When Au2Ca3Mg2P4 in P-3m1 is calculated with PBEsol, the volume is 20.7 Å³/atom.